Within PBE0-D3(BJ)//ωB97X-D3(BJ), the gas-phase ion-pair formation e⁻ + Ni(OH) → Ni⁺ + OH⁻ + e⁻ (remark: not checked against measurements; the double hybrid and the other functionals disagree) is found to have a reaction threshold energy from thermochemistry at 0 K of 9.48 eV.
Within ωB97M-V//ωB97X-D3(BJ), the gas-phase ion-pair formation e⁻ + InH(NMe2) → InH⁺ + NMe2⁻ + e⁻ (remark: not checked against measurements) is found to have a reaction threshold energy from thermochemistry at 0 K of 8.60 eV.
the gas-phase dissociative ionization e⁻ + B(OMe)3 → B(OMe)2⁺ + OCH3 + 2 e⁻ was studied in PBE0-D3(BJ)//ωB97X-D3(BJ) (remark: not checked against measurements), where its reaction threshold energy from thermochemistry at 0 K equals 11.60 eV.
dissociative electron ionisation of an isolated MnI₂ molecule giving neutral MnI, I⁺ and 2 outgoing electrons was studied in PBE0-D3(BJ)//ωB97X-D3(BJ) (remark: not checked against measurements; includes a large, rough spin-orbit shift), where its reaction threshold energy from thermochemistry at 0 K equals 13.61 eV.
electron ionization of gaseous BF₂(NH₃) with neutral loss of BF₂ to leave NH₃⁺ and 2 free electrons was studied in ωB97M-V//ωB97X-D3(BJ) (remark: not checked against measurements), where its reaction threshold energy from thermochemistry at 0 K equals 10.86 eV.
Within B2GP-PLYP-D3(BJ)//ωB97X-D3(BJ), the gas-phase dissociative ionization e⁻ + ScH(OMe)2 → Sc(OMe)2 + H⁺ + 2 e⁻ (remark: not checked against measurements) is found to have a reaction threshold energy from thermochemistry at 0 K of 16.57 eV.
the gas-phase ion-pair dissociation e⁻ + GeBrI₃ → GeBrI₂⁺ + I⁻ + e⁻ was studied in ωB97M-V//ωB97X-D3(BJ) (remark: not checked against measurements), where its reaction threshold energy from thermochemistry at 0 K equals 7.10 eV.
Within ωB97M-V//ωB97X-D3(BJ), the gas-phase dissociative ionization e⁻ + GeH3(SiH3) → GeH2(SiH3)⁺ + H + 2 e⁻ (remark: not checked against measurements) is found to have a reaction threshold energy from thermochemistry at 0 K of 10.85 eV.
Within CCSD(T)//ωB97X-D3(BJ), the gas-phase ion-pair formation e⁻ + SiH3(OtBu) → SiH2(OtBu)⁺ + H⁻ + e⁻ (remark: not checked against measurements) is found to have a reaction threshold energy from thermochemistry at 0 K of 9.85 eV.
the gas-phase dissociative ionization e⁻ + Si(OH)(OEt)3 → Si(OEt)3⁺ + OH + 2 e⁻ was studied in B2GP-PLYP-D3(BJ)//ωB97X-D3(BJ) (remark: not checked against measurements), where its reaction threshold energy from thermochemistry at 0 K equals 11.54 eV.
the gas-phase dissociative electron attachment e⁻ + PbOCl → PbO + Cl⁻ was studied in B2GP-PLYP-D3(BJ)//ωB97X-D3(BJ) (remark: not checked against measurements), where its reaction threshold energy from thermochemistry at 0 K equals -1.89 eV.
Within B2GP-PLYP-D3(BJ)//ωB97X-D3(BJ), the gas-phase dissociative ionization e⁻ + Ru(allyl)2(cod) → Ru(allyl)2⁺ + cod + 2 e⁻ (cod: 1,5-cyclooctadiene) (remark: not checked against measurements) is found to have a reaction threshold energy from thermochemistry at 0 K of 9.45 eV.
Within PBE0-D3(BJ)//ωB97X-D3(BJ), dissociative electron ionisation of an isolated SiHI molecule giving neutral SiH, I⁺ and 2 outgoing electrons (remark: not checked against measurements) is found to have a reaction threshold energy from thermochemistry at 0 K of 13.41 eV.
Within B2GP-PLYP-D3(BJ)//ωB97X-D3(BJ), the gas-phase dissociative ionization e⁻ + MeSO3H → SO2(OH) + CH3⁺ + 2 e⁻ (parent molecule: methanesulfonic acid) (remark: not checked against measurements) is found to have a reaction threshold energy from thermochemistry at 0 K of 12.97 eV.
the gas-phase dissociative electron attachment e⁻ + IrO2(OH)2 → IrO(OH)2 + O⁻ was studied in r²SCAN-D4//ωB97X-D3(BJ) (remark: not checked against measurements), where its reaction threshold energy from thermochemistry at 0 K equals 2.20 eV.
Within r²SCAN-D4//ωB97X-D3(BJ), dissociative attachment (e + PbO → Pb + O⁻, gas phase) (remark: not checked against measurements; an atom's spin-orbit lowering may be too small) is found to have a reaction threshold energy from thermochemistry at 0 K of 2.61 eV.